Crystal & Symmetry & Functional & Remark & Result \\
\hline
GeSe & P63/mmc & TM & doubtful: it includes the strain energy of another functional's geometry & energy difference ΔE with respect to the Pmma phase 51.86 meV per atom \\
MnFe & Pm$\bar{3}$m, No. 221 & LDA (VWN) & doubtful: it includes the strain energy of another functional's geometry & energy difference ΔE with respect to the Pmma phase 379.2 meV per atom \\
In$_{5}$Ni & I4/mcm, No. 140 & hybrid DFT (HSE06) & doubtful: it includes the strain energy of another functional's geometry & energy difference ΔE with respect to the Pmma phase 22.38 meV per atom \\
CuMo & Pm$\bar{3}$m, No. 221 & HISS & doubtful: it includes the strain energy of another functional's geometry & energy difference ΔE with respect to the Pmma phase 329.2 meV per atom \\
PtNb & Pm$\bar{3}$m, No. 221 & RPA@r²SCAN & - & energy difference ΔE with respect to the Pmma phase 375.9 meV per atom \\
PtTi & R$\bar{3}$m, No. 166 & WC & doubtful: it includes the strain energy of another functional's geometry & energy difference ΔE with respect to the Pmma phase 358.6 meV per atom \\
ZrLaNO$_{2}$ & I2$_{1}$2$_{1}$2$_{1}$, No. 24 & DFT (PBEsol) & - & energy difference ΔE with respect to the Pmma phase -147.7 meV per atom \\
RhCr & Pm$\bar{3}$m, No. 221 & DFT (r2SCAN) & - & energy difference ΔE with respect to the Pmma phase -125.1 meV per atom; VRH Poisson's ratio 0.376 \\
AgAuTi$_{2}$ & I4/mmm, No. 139 & DFT (LDA) & doubtful: it includes the strain energy of another functional's geometry & energy difference ΔE with respect to the Pmma phase 82.32 meV per atom \\
PdMo & R$\bar{3}$m, No. 166 & MS2 & doubtful: it includes the strain energy of another functional's geometry & energy difference ΔE with respect to the Pmma phase 139.6 meV per atom \\
CoNb & Pnma, No. 62 & MS-PBEl & doubtful: it includes the strain energy of another functional's geometry & energy difference ΔE with respect to the Pmma phase 0.240 meV per atom \\